DFT results

[r²SCAN+rVV10] K3GaSe3 (space group P21/c): bulk-to-shear modulus ratio = 2.96, compressional wave velocity = 2.93 km/s, transverse elastic wave velocity v_t = 1.41 km/s, average sound speed v_avg = 1.59 km/s, Debye temperature T_D = 152 K, κ_ph,min = 0.33 W/(m·K)
[r2SCAN] lithium cerium scandium sulfide LiCe2ScS5 (space group Cmc21): heat of formation = -2.2 eV atom⁻¹
[r²SCAN+rVV10] PaCl4 (space group I41/amd): conduction-band effective mass = 14.00 m_0
[r2SCAN] intermetallic TiTaPd4 (space group P4/mmm): ρλ along the worst axis = 26.4 ×10⁻¹⁶ Ω m²
[r²SCAN+U] sodium manganese chromium fluoride NaMn2CrF8 (space group Cmmm): hole mass parallel to the c-axis = 1.6 m_0, hole mass along the b-axis = 4.6 m_0
[r2SCAN] Y10Sn3Sb3 (space group P-62m): V_zz(Sn) = 9.87 ×10²¹ V/m², EFG asymmetry parameter η at the Sn site = 0.09, V_zz(Sb) = 8.32 ×10²¹ V/m², EFG asymmetry parameter η at the Sb site = 0.07, magnitude of the Sb quadrupole coupling constant = 109 MHz, highest zero-field quadrupole resonance frequency of the Sb nuclei = 32.8 MHz
[r2SCAN] intermetallic MgTi (space group Cmme): dip position in the reflection spectrum = 480 nm, reflectance R(λ_dip) = 62 %
[r2SCAN] intermetallic BaCaAg2Au2 (space group P-3m1): average atomic basin volume of barium from Bader analysis = 28.8 Å3, average atomic basin volume of calcium from Bader analysis = 13.8 Å3, average atomic basin volume of silver from Bader analysis = 25.0 Å3, average atomic basin volume of gold from Bader analysis = 30.9 Å3
[r²SCAN+rVV10] Zn3Sb2(NH3)12S8·2NH3 (space group P-1): C11 = 16.9 GPa, C12 = 12.4 GPa, C13 = 10.6 GPa, C22 = 23.5 GPa, C23 = 13.6 GPa, C33 = 29.8 GPa
[r2SCAN] Fe2 Sb1 Se3 (space group Pm): C11 = 92.4 GPa, C12 = 39.3 GPa, C13 = 25.5 GPa, C22 = 88.5 GPa, C23 = 27.5 GPa, C33 = 111 GPa
[r2SCAN] calcium tungsten boride CaW2B6 (space group Immm): C44 = 163 GPa, C55 = 184 GPa, C66 = 212 GPa
[r2SCAN] barium rhodium germanide Ba2Rh3Ge (space group R-3m): reflectance at 450 nm = 46 %, reflectance at 550 nm = 53 %, reflectance at 633 nm = 56 %, reflectance at 650 nm = 55 %